Crystal & Space group & Case & Theory & Result \\
\hline
scandium indium aluminum nitride ScInAl2N4 & I-4, #82 & - & DFT (r2SCAN) & bulk modulus 174 GPa \\
Y6MoO12 & R-3 & +1.5% uniaxial strain along [11-20] & PET-MAD-S 1.6 (machine-learned potential) & energy relative to the unstrained cell 1.399 meV/atom; uniaxial stress, positive in tension 2.187 GPa \\
platinum nickel silicide PtNiSi & P4/nmm, #129 & - & hybrid DFT (HSE06) & density of states within about 0.2 eV of the Fermi level 0.084 states/eV per atom \\
Ba4CaTe5 & I4/mmm & - & hybrid DFT (HSE06) & lowest optical phonon at the zone centre (negative if imaginary) 26.73 cm⁻¹ \\
InAl2GaBAs5 & Cm, #8 & - & DFT (PBEsol) & volume 21.6 Å³ per atom \\
YIn2ScN4 & Pm & - & DFT (PBEsol) & formation energy -0.82 eV per atom \\
Rb2PdP2 & Cmcm & - & DFT (r2SCAN) & formation energy -0.64 eV per atom \\
GaAlNP & R3m & at 6 GPa & sX-LDA & computed band gap 0.00 eV \\
CsRb3Tl2Ag2Te4 & Pm, #6 & - & DFT (r2SCAN) & mean electron effective mass 0.42 electron masses \\
La-Zn-Ga compound La3Zn2Ga & P4/mmm, #123 & under biaxial strain of +1.5% in the (100) plane & AM05 & density of states within about 0.2 eV of the Fermi level 1.100 states/eV per atom \\
yttrium scandium aluminum nitride YScAl2N4 & C2/m, #12 & under biaxial strain of +4.5% in the (001) plane & DFT (r2SCAN) & volume 11.2 Å³ per atom \\
Sc-Pd-Pt compound Sc3Pd2Pt & P4/mmm, #123 & - & DFT (PBEsol) & resistivity times mean free path, ρλ (along c) 8.211 10⁻¹⁶ Ω m² \\